DFT results

Y5RuAu2 (Pbam, no. 55) was studied in r²SCAN, where its Y 4d partial density of states at the Fermi level per eV per Y atom equals 0.81, its Ru 4d partial density of states at the Fermi level per eV per Ru atom equals 0.19 and its Au 5d partial density of states at the Fermi level per eV per Au atom equals 0.062.
Within HSE06, RbBrCl6 (C2/m, no. 12) is found to have a computed bandgap energy of 3.17 eV.
Within r²SCAN shifted to the HSE06 gap, Cs2CdF4 (I4/mmm, no. 139) is found to have an ordinary refractive index at 589 nm of 1.54 and a RI at 589 nm (along c) of 1.55.
ZrC5H5Br3 (P-1, no. 2) was studied in r²SCAN+rVV10, where its elastic stiffness C24 equals -2.7 GPa, its elastic stiffness C25 equals 0.6 GPa, its elastic stiffness C26 equals -0.3 GPa, its elastic stiffness C34 equals 4.6 GPa, its elastic stiffness C35 equals -1.8 GPa and its elastic stiffness C36 equals 2.4 GPa.
The 193Ir Mössbauer parameters of RbPbIrCl6 (P-31c, no. 163) was studied in r²SCAN+rVV10, where its iridium isomer shift referenced to metallic iridium equals -2.04 mm/s.
Tl2PuSnTe4 (P2/m, no. 10) was studied in r²SCAN+rVV10, where its net magnetization equals 0.00 μB/atom.
SrPTe3 (P21/c) was studied in r²SCAN+rVV10, where its mean Bader charge on strontium atoms equals 1.50 e, its mean Bader charge on phosphorus atoms equals -0.18 e and its mean Bader charge on tellurium atoms equals -0.44 e.
Zr2GeSiS2 (P-4m2, no. 115) was studied in r²SCAN, where its minimum Ge–Si interatomic distance equals 2.54 Å and its minimum Zr–S interatomic distance equals 2.68 Å.